First-principles data

As measured, B2O3 (hexagonal, P3121) has a cohesive energy of 6.4718 eV per atom (0 K). Within diffusion Monte Carlo on cohesion (with LDA's fixed nodes), boron oxide-II is found to have a cohesive energy by diffusion Monte Carlo of 6.70 eV per atom.
Within diffusion Monte Carlo on cohesion (with LDA's fixed nodes), Ca<sub>2</sub>Mg<sub>2</sub>As<sub>2</sub>O in I4/mmm, tetragonal is found to have a cohesive energy by diffusion Monte Carlo of 3.84 eV per atom.